- amorphous Ge21Se47S20Te12: r²SCAN with HSE06's shift (remark: a learned potential made the glass) refractive index n at λ = 1550 nm 2.560